| formula | symmetry | functional | remark | theoretical bandgap energy [eV] |
|---|---|---|---|---|
| LaAuSeS | Pbcm | HSE06 | - | 1.86 |
| CuGaBr₄ | P4̄2c | HSE06 | - | 2.97 |
| sphene (CaTiSiO₅) | C2/c | HSE06 | - | 4.69 |
| LaMn6GaSn5 | R3m | r2SCAN | - | 0.00 |
| LiTiIn₂ | P4/mmm | r2SCAN | - | 0.00 |
| Tm₂O₂(CN₂) | P3̄m1 | r2SCAN | 4f levels left out | 4.44 |
| Ra2LaReO6 | Fm-3m | HSE06 | - | 1.21 |
| K₃Mn₂Cl₇ | I4/mmm | r²SCAN+U+rVV10 | - | 4.70 |
| Be₃OF₄ | Amm2 | HSE06 | - | 10.40 |
| NiPd₃Al₄ | Im3̄m | PBE | - | 0.00 |
| Fe₃NbN₄ | Pm3̄m | r2SCAN | - | 0.00 |
| CsCuSe4 | P21 | r2SCAN | - | 1.36 |